{"formula": "theta-alumina", "sg": "C2/m, no. 12", "case": "Hᵢ center, spin state with total moment 0 μB for defect charge +1 and 1 μB for defect charge 0", "xc": "r2SCAN", "remark": "one charge is never the lowest (negative U); such barriers missed their lab check, and real ones can be far lower", "classical capture barrier from the configuration-coordinate curves (hole capture at charge 0) [eV]": 0.02}
{"formula": "SiMe2Cl2 adsorbed on bare monoclinic HfO2(-111)", "case": "coverage 0.76 per nm², reacted: split into SiC2H6Cl (on Hf and O) and Cl (on Hf), 1 Si-Cl bond opened", "xc": "HSE06-D3//r2SCAN+rVV10", "remark": "not checked against measurements; other products may be lower", "reactive adsorption energy from the gas (negative if exothermic) [eV]": -3.01}
{"formula": "shorted capacitor of wurtzite AlN (0001) on Pt(111) and under Ti-ended TiN(111)", "case": "8 cation planes thick, fcc Pt and rock-salt TiN strained to fit the film, abrupt single-domain model, polarized away from the top interface", "xc": "TASK on r2SCAN+rVV10 geometries", "remark": "not checked against measurements", "out-of-plane electric field in the film (negative if it opposes the polarization) [MV/cm]": 9.4}
{"formula": "Cl at the (21-31) twin boundary in hcp Ru", "case": "1.07 solute atoms per nm²", "xc": "r2SCAN", "remark": "this method missed its lab check", "segregation energy from its most stable site in bulk Ru (negative if bound) (most stable site) [eV]": -2.43}
{"formula": "cubic Sc2O3", "sg": "Ia-3", "case": "He migration by the interstitial mechanism, path: the lowest for long-range travel, charge 0", "xc": "HSE06", "remark": "not checked against measurements", "lowest principal value of the saddle's elastic dipole less the ground state's orientation average (positive if it expands the crystal) [eV]": -0.4, "middle principal value of the saddle's elastic dipole less the ground state's orientation average (positive if it expands the crystal) [eV]": 2.2, "highest principal value of the saddle's elastic dipole less the ground state's orientation average (positive if it expands the crystal) [eV]": 6.1}
{"formula": "clean InN(0001) with a 2×2 In-adatom reconstruction", "case": "reaction NH3(g) → NH2* + H* (dissociative adsorption; NH2 goes to the In rest atom and H to the In adatom) at an adatom and the nearest rest atom (bare In and bare In), 1.30 nm² supercell", "xc": "transition-state theory on rev-vdW-DF2//r2SCAN+rVV10", "remark": "r2SCAN+rVV10 missed its lab check on barriers; the path was followed in a higher electronic state", "log10 of the rate constant of crossing the barrier in s⁻¹ (from the adsorbed state, 400 °C)": 3.2, "log10 of the rate constant of crossing the barrier in s⁻¹ (from the adsorbed state, 550 °C)": 4.9, "log10 of the rate constant of crossing the barrier in s⁻¹ (from the adsorbed state, 700 °C)": 6.1}
{"formula": "wurtzite AlN", "sg": "P63mc", "case": "Ir on Al's site, charge 0, spin 1, about C3v symmetry, nucleus: N with 3 Al at 1.85 to 1.88 Å and 1 Ir at 2.07 Å, 2.07 Å from the atom with the most spin, mean of 3 alike", "xc": "r2SCAN on HSE06 geometries", "remark": "in a test radical the isotropic part was over 25% off the all-electron value", "isotropic ¹⁴N hyperfine coupling a [MHz]": 8.96, "axial ¹⁴N hyperfine coupling b (A∥ = a + 2b) [MHz]": -2.35}
{"formula": "molybdenum mononitride", "sg": "Pnma, no. 62", "case": "vacancy-mediated migration of Au, on the Mo site, paired with a V_Mo, axes b < c < a", "xc": "PBEsol on r2SCAN geometries", "remark": "not checked against measurements; the perfect host can distort, which makes this less sure; a structure wasn't relaxed in its final electronic state; activation energies built on it missed their lab check", "migration barrier (along [010]) [eV]": 3.49, "upper bound on the migration barrier (within the (001) plane) [eV]": 3.61, "upper bound on the migration barrier (in all three dimensions) [eV]": 3.66, "top of the highest hop in which the guest moves (above the lowest guest-vacancy pair) [eV]": 3.49}
{"formula": "free-standing (1̄11) slab of monoclinic (P21/c) Hf₀.₅Zr₀.₅O₂ with 6 cation layers", "case": "Hf and Zr in alternate planes, with 2 H2O taken up on each face, doped with 2 Gd for Hf and 1 O vacancy per 44 Å² cell, dopants in the outermost cation layer at the face with the higher vacuum level before doping", "xc": "PBEsol on r2SCAN+rVV10 geometries", "remark": "not checked against measurements; sensitive to the arrangement of H", "change on doping in the vacuum-level step (face with the higher vacuum level before doping minus face with the lower vacuum level before doping) [eV]": -1.47}
{"formula": "amorphous Ga-Zn oxide (Ga:Zn = 5:1)", "case": "Ga atom (bonded to 5 O; 4.00 Å from the defect) at interstitial H (charge +1; as a hydroxyl; nearest metals Ga at 2.4 Å, Zn at 2.6 Å, Ga at 2.6 Å, Zn at 3.1 Å and Ga at 3.1 Å)", "xc": "HSE06 on r2SCAN geometries", "remark": "such values missed their lab check; a learned potential made the glass; includes a lasting rearrangement of the glass", "quadrupole coupling C_Q of ⁷¹Ga [MHz]": 14.1}
{"formula": "β-Si₃N₄(101̄0) surface with 4.5 NH₂ and 4.5 NH groups per nm²", "case": "Cl atom (bonded to Si; one of 4 alike) of intact adsorbed SiCl4, surface coverage 0.76 nm⁻²", "xc": "r2SCAN+rVV10", "bond length Cl-Si [Å]": 2.17, "height above the adsorbate-free surface's top heavy atom [Å]": 2.7}
{"formula": "zirconium silicate", "sg": "I4₁/amd, no. 141", "case": "(V_O + V_Si) complex, charge -3, spin 1/2, about Cs symmetry, nucleus: O with 1 Si at 1.63 Å and 2 Zr at 2.16 to 2.23 Å, 2.23 Å from the atom with the most spin", "xc": "PBEsol on HSE06 geometries", "isotropic ¹⁷O hyperfine coupling a [MHz]": -6.09, "axial ¹⁷O hyperfine coupling b (A∥ = a + 2b) [MHz]": -0.36, "quadrupole coupling eQVzz/h of ¹⁷O [MHz]": -2.60, "net spin on the atom (in its Voronoi cell) [electrons]": 0.007}
{"formula": "ZrB2", "sg": "P6/mmm", "case": "Ge migration by the interstitial mechanism", "xc": "optB86b-vdW on r2SCAN geometries", "remark": "not checked against measurements", "migration barrier (within the (001) plane) [eV]": 4.71, "upper bound on the migration barrier (in all three dimensions) [eV]": 4.91}
{"formula": "HCOOH(ads) → HCOO(ads) + H(ads) on acetylacetonate-covered Ir(211) (1.6 ligands/nm²)", "case": "1.82 nm² cell, acac: acetylacetonate", "xc": "r2SCAN+rVV10//rev-vdW-DF2", "remark": "the same calculation in rev-vdW-DF2 missed its lab check on clean surfaces' barriers; the layer has a lower arrangement that the search missed; counts from the reactant's rearranged layer; the top may be too high, as its layer is in a higher form than the reactant's; the search may have missed a lower arrangement of the layer; any barrier to entering the layer is left out", "energy of the transition state relative to the gas-phase reactant [eV]": -0.87}
{"formula": "decomposition of adsorbed Co(CH₂CCH₂)(CO)₂ to adsorbed Co(CH₂CCH₂)(CO) and adsorbed CO on the Co(0001) surface", "xc": "RPBE//rev-vdW-DF2", "remark": "this method puts whole depositions too far uphill", "reaction energy (each species adsorbed separately) [eV]": -0.43}
{"formula": "added Ti atom in a-Si₃N₄", "case": "q = +2 e, Fermi level in mid-gap, arithmetic mean over the global-minimum sites of the cells", "xc": "PBEsol on r2SCAN geometries", "remark": "not checked against measurements; a learned potential made the glass; the guest binds to a flaw of the glass in some cells; charge or spin leaves the guest in some cells; this method may prefer other sites", "solution energy (against bulk Ti) [eV]": 0.20, "solution energy (against a free Ti atom) [eV]": -5.62}
{"formula": "α-quartz SiO2(10-10) with 7.6 vicinal silanols per nm²", "case": "ordered monolayer of the aminosilane C8H21NSi (O-H* + R-SiMe2(NMe2) → O-SiMe2R* + HNMe2, R = butyl), areal density 2.55 nm⁻², 2-molecule supercell", "xc": "rev-vdW-DF2", "remark": "this kind of calculation missed its lab check; such changes were mostly too negative", "change in work function on coating (the step in the vacuum level, with no band bending) [eV]": -1.11}
{"formula": "zinc-blende GaAs", "sg": "F-43m", "case": "Cr on Ga's site, neutral, 3 unpaired electrons, 1e20 defects/cm³", "xc": "PBEsol (partly with r2SCAN force constants) + T-matrix and Boltzmann transport", "remark": "the same calculation in r2SCAN missed its lab check; leaves out scattering by the defect's spin or reorientation; rough, as its electronic state depends on the k-points", "mean phonon-defect scattering rate from the force-constant change alone (0.5 THz) [ns⁻¹]": 3.0, "mean phonon-defect scattering rate from the force-constant change alone (1 THz) [ns⁻¹]": 420, "mean phonon-defect scattering rate from the force-constant change alone (1.5 THz) [ns⁻¹]": 56, "mean phonon-defect scattering rate from the force-constant change alone (2 THz) [ns⁻¹]": 46, "mean phonon-defect scattering rate from the force-constant change alone (3 THz) [ns⁻¹]": 42, "mean phonon-defect scattering rate from the force-constant change alone (4 THz) [ns⁻¹]": 8.5}
{"formula": "ZrSi2", "sg": "Cmcm", "case": "free-standing 3.96 nm thick (010) film, 26 atomic layers, both faces Si-terminated and cut 2.14 Å above the next Zr layer, 300 K, current along [001]", "xc": "r2SCAN", "remark": "not checked against measurements", "ballistic conductance per width (Fermi level shifted by -0.2 eV) [G₀/nm]": 19.2, "ballistic conductance per width (Fermi level shifted by -0.1 eV) [G₀/nm]": 19.3, "ballistic conductance per width (Fermi level shifted by +0.1 eV) [G₀/nm]": 20.1, "ballistic conductance per width (Fermi level shifted by +0.2 eV) [G₀/nm]": 20.9}
{"formula": "zirconium trialuminide", "sg": "I4/mmm, no. 139", "case": "unsupported nanowire of diameter 0.96 nm with its axis along [110], made, D0_23, 24-atom axial repeat (Al₁₈Zr₆), T = 300 K, axial transport", "xc": "PBEsol + non-self-consistent spin-orbit coupling on rescaled r2SCAN geometries", "remark": "not checked against measurements; functionals differ widely on its moments", "ballistic conductance (Fermi level shifted by -0.2 eV) [G₀]": 2.85, "ballistic conductance (Fermi level shifted by -0.1 eV) [G₀]": 1.78, "ballistic conductance (Fermi level shifted by +0.1 eV) [G₀]": 4.52, "ballistic conductance (Fermi level shifted by +0.2 eV) [G₀]": 3.92}
{"formula": "amorphous In-Ga-Zn oxide (In:Ga:Zn = 3:1:1)", "case": "O atom (bonded to 3 In; 2.94 Å from the defect) at an O vacancy with one H 3.9 Å away (charge +1; as H on metal; the missing O was bonded to 1 In and 3 Zn; the metals nearest to the vacant site are Zn at 2.0 Å, Zn at 2.1 Å, Zn at 2.4 Å, In at 2.5 Å and In at 3.0 Å)", "xc": "LAK on r2SCAN geometries", "remark": "such values missed their lab check; a learned potential made the glass", "quadrupole coupling C_Q of ¹⁷O [MHz]": 4.51}
{"formula": "diamond cubic silicon", "sg": "Fd3̄m, no. 227", "case": "(Sb_Si + Se_Si) complex, charge 0, spin 1/2, about C3v symmetry, nucleus: Se with 3 Si at 2.42 Å, part of the defect, 2.42 Å from the atom with the most spin", "xc": "HSE06", "remark": "probably depends on the cell's size; the isotropic part lacks core polarization; in a test radical the isotropic part was over 25% off the all-electron value", "isotropic ⁷⁷Se hyperfine coupling a [MHz]": 808, "axial ⁷⁷Se hyperfine coupling b (A∥ = a + 2b) [MHz]": 19.0}
{"formula": "hafnium nitride", "sg": "Fm3̄m, no. 225", "case": "Mg substituting for Hf at the cation-centred (111) coherent twin boundary", "xc": "PBEsol on r2SCAN geometries", "remark": "not checked against measurements", "segregation energy (on the site nearest the fault plane, negative if bound) [eV]": 0.921, "segregation energy (on the lowest site near the fault, negative if bound) [eV]": -0.028}
{"formula": "(2×1)-reconstructed Ge(100) surface with each dimer atom capped by one H", "case": "C atom (in C8H24N4Ta; bonded to 3 H and N; one of 8 alike) of the adsorbed product of the step Ge-H* + Ta(NMe2)5 → Ge-Ta(NMe2)4* + HNMe2, surface coverage 0.78 nm⁻²", "xc": "r2SCAN ΔSCF on r2SCAN+rVV10 geometries", "remark": "not checked against measurements; the product may have lower forms", "core-level C 1s binding-energy shift (relative to C bonded to 3 H and N in gaseous Ta(NMe2)5) [eV]": 0.24, "initial-state part of the C 1s shift (relative to C bonded to 3 H and N in gaseous Ta(NMe2)5) [eV]": 1.47, "final-state (screening) part of the C 1s shift (relative to C bonded to 3 H and N in gaseous Ta(NMe2)5) [eV]": -1.23}